Computed values

compound, symmetry, case, theory, result
Ag2Cu7, "C2/m, #12", "neutral Cu vacancy (next to 3 Ag and 9 Cu), 27-atom cell, Ag-rich", r²SCAN+rVV10, ΔEf 1.21 eV
W2SiC, Pmm2, -, HSE06 hybrid DFT, computed band-gap energy 0.00 eV